Calculated properties

## SnO, sheet
PBE+D3(BJ) results
lowest optical phonon at the zone centre (negative if imaginary): 94.85 cm⁻¹

## scandium indium gallium nitride (ScIn$_{2}$GaN$_{4}$) (P3m1, #156)
GGA-PBE results
lowest optical phonon at the zone centre (negative if imaginary): 64.19 cm⁻¹

## In$_{2}$TeSe (P4/mmm, #123)
MACE-MPA-0 (machine-learned potential) results
lowest optical phonon at the zone centre (negative if imaginary): -51.00 cm⁻¹

## Ir-Ag-Cu compound Ir$_{2}$Ag$_{3}$Cu$_{11}$ (P3m1, #156)
PET-OMat-S (machine-learned potential) results
lowest optical phonon at the zone centre (negative if imaginary): 16.17 cm⁻¹

## Th-Zn compound ThZn$_{2}$ (P6/mmm, #191), sheared by +2.4% between the [1-100] and [11-20] axes
GGA-PBEsol results
lowest optical phonon at the zone centre (negative if imaginary): 111.0 cm⁻¹

## PtSSe, sheet, -0.8% in-plane biaxial strain
GFN1-xTB (tight binding) results
lowest optical phonon at the zone centre (negative if imaginary): 173.8 cm⁻¹

## Cd4SSeTe2 (P3m1)
GGA-PBE results
lowest optical phonon at the zone centre (negative if imaginary): 26.89 cm⁻¹

## Cu-Ni-Sn compound Cu$_{2}$NiSn (Pmmn, #59)
SevenNet-0 (machine-learned potential) results
lowest optical phonon at the zone centre (negative if imaginary): 73.22 cm⁻¹

## Zr$_{4}$S$_{7}$Se (R3m, #160)
SevenNet-l3i5 (machine-learned potential) results
lowest optical phonon at the zone centre (negative if imaginary): 50.98 cm⁻¹

## Ni-Pt compound Ni$_{3}$Pt (Pm-3m, #221), lattice parameters set to Ni$_{3}$Fe values
GGA-PBEsol results
lowest optical phonon at the zone centre (negative if imaginary): 189.9 cm⁻¹

## Sc2InYN4 (P4/mmm)
GGA-PBEsol results
lowest optical phonon at the zone centre (negative if imaginary): 99.36 cm⁻¹

## omeiite (OsAs2) (Pnnm), +1.5% biaxial strain in the (010) plane
r²SCAN results
lowest optical phonon at the zone centre (negative if imaginary): 136.7 cm⁻¹